Computed values

formula & space group & theory & remark & total magnetic moment per atom [μB/atom] \\
\hline
Sr$_7$GdMn$_8$Se$_8$O$_{48}$ & P1 & r2SCAN+U & the magnetic order is undecided & 0.11 \\
Ra2GeO4 & Cmce & r2SCAN & - & 0.00 \\
W$_2$Sn & P4/nmm & r2SCAN & - & 0.00 \\
Ga$_2$ZrSe$_4$ & P$\bar{6}$m2 & HSE06 & - & 0.00 \\
NbOsSb & P$\bar{6}$2m & r2SCAN & - & 0.00 \\
GdLu$_7$Mo$_{11}$O$_{44}$(SO$_4$) & P1 & r2SCAN & the magnetic order is undecided & 0.10 \\
α-sodium vanadium trioxide & C2/c & r2SCAN+U & - & 0.00 \\
magnesium dioxide (MgO$_2$) & Pa$\bar{3}$ & r2SCAN & - & 0.00 \\
SrCa$_3$Ni$_{13}$ & R3m & r2SCAN & the magnetic order is undecided & 0.31 \\
Cu$_4$Sn$_3$As & P3m1 & r2SCAN+rVV10 & - & 0.00 \\
caesium nitrate (CsNO$_3$) & Pnma & r2SCAN+rVV10 & - & 0.00 \\
Li$_2$CdSiS$_4$ & C2 & r2SCAN & - & 0.00 \\
ordered Pd$_2$In$_{0.5}$Al$_{0.5}$ & Pmn2$_1$ & r2SCAN+rVV10 & - & 0.00 \\
La2NiOsO6 & P21/c & r2SCAN & - & 0.00 \\
Cs$_2$Ag$_2$TeS & Pmma & HSE06+D3 & - & 0.00 \\
Ca$_8$Ni$_3$Au$_5$ & Cmm2 & r2SCAN & - & 0.00 \\
NaSr$_4$SiS$_4$ & P$\bar{4}$2$_1$m & r2SCAN & - & 0.00 \\
Na3Li3BeS4 & P63mc & r2SCAN & - & 0.00 \\
BaAg3Al2 & Cmcm & r2SCAN & - & 0.00 \\
La2Zr2O7 & Fd-3m & BEEF-vdW & - & 0.00 \\
ZrSn$_2$O$_6$ & P$\bar{3}$1m & r2SCAN & - & 0.00 \\
Ca17CuMo6O35F & P1 & r2SCAN & - & 0.00 \\
RaB2O4 & C2/m & r2SCAN+rVV10 & - & 0.00 \\
K$_5$DyO$_4$ & Pmmn & HSE06 & 4f moments left out & 0.00 \\